r2SCAN run on hexagonal La₂O₃ [P3̄m1, No. 164], O-site C, μ_tot(q = +2) = 2 μB, μ_tot(q = +1) = 1 μB (remark: one charge is never the lowest (negative U); the host also self-traps holes; such barriers missed their lab check, and real ones can be far lower) finished: E_b,p (classical, CC diagram, q = +1 before capture) = 0.53 eV, Marcus hole-capture barrier, q = +1 = 0.45 eV
HSE06 run on alpha-quartz O₂Si [P3₂21, No. 154], Zr–O complex (Zr_Si–Oᵢ), μ_tot(q = +2) = 2 μB, μ_tot(q = +1) = 1 μB (remark: it has rearranged away from the named sites; one vibration describes it poorly; such barriers missed their lab check, and real ones can be far lower) finished: E_b,p (classical, CC diagram, q = +1 before capture) = 0.40 eV
DD-r²SCAN run on wurtzite AlN [P6₃mc, No. 186], O at an interstitial site, μ_tot(q = +1) = 1 μB, μ_tot(q = 0) = 0 μB (remark: the same atoms are lower as another defect; such barriers missed their lab check, and real ones can be far lower) finished: E_b,p (classical, CC diagram, q = 0 before capture) = 0.00 eV, Marcus hole-capture barrier, q = 0 = 0.00 eV
r2SCAN run on cubic AsGa, C at an interstitial site, μ_tot(q = 0) = 2 μB, μ_tot(q = -1) = 1 μB (remark: the spin is unsure; one vibration describes it poorly; such barriers missed their lab check, and real ones can be far lower) finished: classical electron capture barrier at charge 0 from the configuration coordinate diagram = 0.07 eV, electron capture barrier from Marcus theory (initial charge state 0) = 0.05 eV
DD-r²SCAN run on diamond cubic Si [Fd3̄m, No. 227], As–Sb complex (As_Si–Sb_Si), μ_tot(q = +1) = 1 μB, μ_tot(q = 0) = 0 μB (remark: it has rearranged away from the named sites; the pair isn't bound at some charges; one vibration describes it poorly; from an extrapolated curve; such barriers missed their lab check, and real ones can be far lower) finished: classical electron capture barrier at charge +1 from the configuration coordinate diagram = 0.01 eV, E_b,p (classical, CC diagram, q = 0 before capture) = 0.02 eV
HISS run on monoclinic ZrO2 [P21/c], Ag on Zr's site, net spin 1 μB at charge 0 and 0 μB at charge -1 (remark: one charge is never the lowest (negative U); the same atoms are lower as another defect; such barriers missed their lab check, and real ones can be far lower) finished: classical electron capture barrier at charge 0 from the configuration coordinate diagram = 1.61 eV, electron capture barrier from Marcus theory (initial charge state 0) = 1.45 eV
HISS run on HfO₄Zr [Pc, No. 7], F–H complex (F_O–Hᵢ), on the O sublattice with 1 Hf and 2 Zr neighbours, average bond length 2.11 Å, total magnetization 0 μB for q = +2 and 1 μB for q = +1 (remark: one charge is never the lowest (negative U); the pair isn't bound at some charges; from an extrapolated curve; such barriers missed their lab check, and real ones can be far lower) finished: classical electron capture barrier at charge +2 from the configuration coordinate diagram = 0.01 eV, electron capture barrier from Marcus theory (initial charge state +2) = 0.02 eV
r2SCAN run on monoclinic Ga₂O₃, N–vacancy complex (N_O–V_O), at O sites with 3 Ga neighbors (average 1.91 Å) and 4 Ga neighbors (average 2.01 Å), spin moment 1 μB in the 0 charge state and 0 μB in the -1 charge state, with the -1 charge state in a metastable structure (remark: one charge is never the lowest (negative U); such barriers missed their lab check, and real ones can be far lower) finished: classical electron capture barrier at charge 0 from the configuration coordinate diagram = 0.05 eV, electron capture barrier from Marcus theory (initial charge state 0) = 0.05 eV
DD-r²SCAN run on wurtzite GaN [P6₃mc, No. 186], O–H complex (O_N–Hᵢ), total magnetization (μB): 1 for q = +1, 0 for q = 0, metastable minimum for q = +1 (remark: one charge is never the lowest (negative U); the pair isn't bound at some charges; from an extrapolated curve; such barriers missed their lab check, and real ones can be far lower) finished: E_b,p (classical, CC diagram, q = 0 before capture) = 0.07 eV
HSE06 run on quartz-type GeO₂, Ge-site B, total magnetization (μB): 2 for q = +1, 1 for q = 0, metastable minimum for q = +1 (remark: the same atoms are lower as another defect; from an extrapolated curve; such barriers missed their lab check, and real ones can be far lower) finished: classical electron capture barrier at charge +1 from the configuration coordinate diagram = 2.07 eV, E_b,p (classical, CC diagram, q = 0 before capture) = 0.14 eV, Marcus hole-capture barrier, q = 0 = 0.17 eV
HSE06 run on β-N₄Si₃, B–O complex (B_Si–O_N), N site, CN = 3 (Si), d_avg = 1.74 Å, M = 1 μB (q = -1), 0 μB (q = -2), metastable at q = -2 (remark: one charge is never the lowest (negative U); the pair isn't bound at some charges; such barriers missed their lab check, and real ones can be far lower) finished: classical electron capture barrier at charge -1 from the configuration coordinate diagram = 0.17 eV, electron capture barrier from Marcus theory (initial charge state -1) = 0.17 eV, Marcus hole-capture barrier, q = -2 = 2.13 eV
HSE06 run on zinc blende GaP, P interstitial, total magnetization (μB): 0 for q = +1, 1 for q = 0, metastable minimum for q = 0 (remark: the carrier changes its orbital on the way; from an extrapolated curve; such barriers missed their lab check, and real ones can be far lower) finished: E_b,p (classical, CC diagram, q = 0 before capture) = 1.30 eV
DD-r²SCAN run on cubic AsB [F4̄3m, No. 216], B-site Cu, μ_tot(q = -1) = 1 μB, μ_tot(q = -2) = 0 μB (remark: such barriers missed their lab check, and real ones can be far lower) finished: classical electron capture barrier at charge -1 from the configuration coordinate diagram = 1.95 eV, electron capture barrier from Marcus theory (initial charge state -1) = 1.40 eV, Marcus hole-capture barrier, q = -2 = 1.98 eV
r2SCAN run on bixbyite In₂O₃ [Ia3̄, No. 206], F–vacancy complex (F_O–V_In), 6-fold O-coordinated In site, mean distance 2.19 Å, total magnetic moment 2 μB for q = +2 and 1 μB for q = +1 (remark: the same atoms are lower as another defect; one charge would lose its carrier to a band; the host also self-traps holes; such barriers missed their lab check, and real ones can be far lower) finished: E_b,p (classical, CC diagram, q = +1 before capture) = 0.14 eV
HSE06 run on monoclinic HfO2 [P21/c], Al on Hf's site next to a vacancy of O, on the O site with 4 Hf neighbours at a mean 2.20 Å, net spin 1 μB at charge 0 and 0 μB at charge -1, in a metastable form at charge 0 (remark: such barriers missed their lab check, and real ones can be far lower) finished: classical electron capture barrier at charge 0 from the configuration coordinate diagram = 0.09 eV, electron capture barrier from Marcus theory (initial charge state 0) = 0.08 eV
HSE06 run on anatase O₂Ti, Ti-site Mn, μ_tot(q = 0) = 3 μB, μ_tot(q = -1) = 4 μB (remark: the host also self-traps holes; such barriers missed their lab check, and real ones can be far lower) finished: E_b,p (classical, CC diagram, q = -1 before capture) = 0.37 eV, Marcus hole-capture barrier, q = -1 = 0.30 eV
DD-r²SCAN run on alpha-Al2O3 [R-3c], Na on Al's site, net spin 2 μB at charge 0 and 1 μB at charge -1 (remark: from an extrapolated curve; such barriers missed their lab check, and real ones can be far lower) finished: E_b,p (classical, CC diagram, q = -1 before capture) = 0.11 eV
HSE06 run on cuprite (Cu₂O), O-site Cl, total magnetization (μB): 1 for q = 0, 0 for q = -1, metastable minimum for q = -1 (remark: it has rearranged away from the named sites; one charge is never the lowest (negative U); from an extrapolated curve; such barriers missed their lab check, and real ones can be far lower) finished: E_b,p (classical, CC diagram, q = -1 before capture) = 2.34 eV
HSE06 run on wurtzite OZn [P6₃mc, No. 186], In–vacancy complex (In_Zn–V_Zn), μ_tot(q = 0) = 1 μB, μ_tot(q = -1) = 0 μB (remark: such barriers missed their lab check, and real ones can be far lower) finished: classical electron capture barrier at charge 0 from the configuration coordinate diagram = 0.17 eV, electron capture barrier from Marcus theory (initial charge state 0) = 0.36 eV, Marcus hole-capture barrier, q = -1 = 0.00 eV
HISS run on sphalerite TeZn, H at an interstitial site, μ_tot(q = 0) = 1 μB, μ_tot(q = -1) = 0 μB (remark: one charge is never the lowest (negative U); one vibration describes it poorly; such barriers missed their lab check, and real ones can be far lower) finished: classical electron capture barrier at charge 0 from the configuration coordinate diagram = 0.00 eV
HISS run on rock salt MgO, Mg-site Co, total magnetization (μB): 0 for q = +1, 1 for q = 0, metastable minimum for q = 0 (remark: the spin is unsure; a lower electronic state was found; a real capture probably passes through an excited state; from an extrapolated curve; such barriers missed their lab check, and real ones can be far lower) finished: classical electron capture barrier at charge +1 from the configuration coordinate diagram = 1.42 eV
HISS run on C [Fd3̄m, No. 227], Be–H complex (Be_C–Hᵢ), μ_tot(q = 0) = 1 μB, μ_tot(q = -1) = 0 μB (remark: from an extrapolated curve; such barriers missed their lab check, and real ones can be far lower) finished: E_b,p (classical, CC diagram, q = -1 before capture) = 0.50 eV
HSE06 run on 4H-CSi, As–vacancy complex (As_Si–V_Si), on two quasi-cubic Si lattice sites, total spin moment 2 μB in the -1 charge state and 1 μB in the -2 charge state (remark: the spin is unsure; from an extrapolated curve; such barriers missed their lab check, and real ones can be far lower) finished: classical electron capture barrier at charge -1 from the configuration coordinate diagram = 0.22 eV
HISS run on rhombohedral perovskite AlLaO₃, La-site Sr, μ_tot(q = 0) = 1 μB, μ_tot(q = -1) = 0 μB (remark: from an extrapolated curve; such barriers missed their lab check, and real ones can be far lower) finished: E_b,p (classical, CC diagram, q = -1 before capture) = 0.07 eV, Marcus hole-capture barrier, q = -1 = 0.08 eV